xenotime O4PY [I4_1/amd] by PBEsol (remark: doubtful) → hole effective mass (harmonic mean over directions) 2.761 m_0
S7SeSn2Ti2 [Cm] by LDA → DOS within ~0.4 eV of E_F 0.258 states/eV per atom
TiTaRu2 [Fm-3m] by PBEsol (remark: doubtful) → DOS within ~0.2 eV of E_F 0.877 states/eV per atom
orthorhombic N2SiZn, (100)-oriented surface, 7.9 Å thin film by MACE-MPA-0+D3(BJ) (machine-learned potential) → E_surf 2.33 J/m²
AsBi4BrSe4 [C2/m] by PBE+D3(BJ) → cell volume per atom 28.4 Å³ per atom
Ni3PtSi4 [Pm], neutral Si-on-Ni antisite defect (site 3 of 3), 32-atom supercell, elemental reference states by PBEsol → defect formation energy 2.83 eV
TiNiGe2 [Pmn21], (100) surface, 3.9 Å film by optB88-vdW (remark: doubtful: it includes the strain energy of another functional's geometry) → E_surf 1.15 J/m²
TiW3 [C2/m], (100) surface, 8.9 Å film by EAM (force field) → E_surf 2.19 J/m²
Pd, film with its surfaces parallel to the (10-10) planes, roughly 9 angstroms thick by LDA → DOS within ~0.2 eV of E_F 1.657 states/eV per atom
HgS4Zn3 [Cm], (010)-oriented surface, 7.9 Å thin film by HSE06@PBE → computed electronic band gap 2.92 eV
HfS3SeTa [P3m1], Y incorporated on the Hf sublattice, 1/4 substitution by optB88-vdW (remark: doubtful: it includes the strain energy of another functional's geometry) → energy of substitution 0.18 eV
FeMnTiV [P4mm] by PBEsol → cell volume per atom 11.9 Å³ per atom
antifluorite Na2O by r2SCAN → computed electronic band gap 2.57 eV
W2GeSi3 [P2/m] by WC → DOS within ~0.4 eV of E_F 0.157 states/eV per atom
BeCd4Se2Te3 [Cm] by rSCAN (remark: doubtful: it includes the strain energy of another functional's geometry) → ΔH_f -0.60 eV/atom
MgMnO3 ilmenite, In incorporated on the Mg sublattice, 1/8 substitution by PBEsol → lattice parameter a 4.959 Å, cell parameter along the c axis 13.74 Å, ⟨d_NN⟩ (dopant site, 6-fold coordination) 2.164 Å, volume change per atom 1.858 %
face-centered cubic Rh, (001)-oriented surface, 23.0 Å thin film by PBE → ⟨d_NN⟩ 2.688 Å, geometric slab thickness excluding atomic radii 20.92 Å, shortest interatomic contact 2.651 Å
CdO2Zn [Pmn2_1] by HSE06@PBE → computed electronic band gap 1.56 eV
Ru2PAs [Pmc21], (010) surface, 19.4 Å film by PBEsol → work function 4.28 eV
HfSi4Zr [Pmma], (100)-oriented surface, 7.3 Å thin film by LDA → DOS within ~0.2 eV of E_F 0.415 states/eV per atom
Bi2Sb2Se3Te3 [Pm] by PBE+D3(BJ) → ΔH_f -0.24 eV/atom
FeSb [P63/mmc], (11-20) surface, 4.0 Å film by PBE → work function 4.33 eV
Co [Fd-3m], (111)-oriented surface, 13.2 Å thin film by PBEsol → work function 5.14 eV [observed: Co (phase not stated): work function = 5 eV (clean surface in vacuum)]
diamond-cubic Ge [Fd-3m], (110)-oriented surface, 8.0 Å slab, dangling bonds saturated with H by PBEsol → valence band maximum below the vacuum level 4.42 eV